First-principles data

At the r2SCAN+rVV10 level, the band of the umbrella of SiH3 bonded to Ge (one mode per cell) at the reacting site after the step SiH4(g) → SiH3* + H* (at neighbouring atoms of two dimers in one row (bare Si and bare Ge)) on bare silicon (001) surface with a 2×1 reconstruction (2.4 nm² cell) (remark: not checked against measurements; this method's intensities are noisy on Si and Ge, and weak ones by twofold or more; the product may have lower forms) shows an I_IR per cell (E ⊥ surface) of 140 km/mol.
At the r2SCAN+rVV10 level, the band of the umbrella of CH3 bonded to Si (mixed with the Si-C stretch of CH3 bonded to Si; 8 modes per cell) on α-cristobalite SiO2(101) with 4.9 Si-CH3 per nm² (1.6 nm² cell) (remark: not checked against measurements) shows an I_IR per cell (E ⊥ surface) of 170 km/mol.